formula & system & functional & remark & isotropic ¹¹⁵In HFCC [MHz] & principal ¹¹⁵In hyperfine coupling constant of least magnitude [MHz] & ¹¹⁵In hyperfine interaction along the principal axis of second-strongest coupling [MHz] & principal ¹¹⁵In hyperfine coupling constant of greatest magnitude [MHz] \\
\hline
amorphous InGaZnO4 with a low mass density of 5.53 g cm⁻³ & In atom (neighbours O at 2.05, 2.09, 2.10, 2.20 and 2.23 Å; nearest metal Ga at 3.07 Å; 3.52 Å from the defect) at interstitial H (charge 0; as H on metal; nearest metals Zn at 1.7 Å, Zn at 1.7 Å, Ga at 3.0 Å, Zn at 3.3 Å and In at 3.4 Å) & LAK on r2SCAN geometries & a learned potential made the glass; the structure isn't a minimum in HSE06; the isotropic part lacks core polarization; this form is never the stable one in HSE06 & -28.3 & -27.6 & -28.1 & -29.1 \\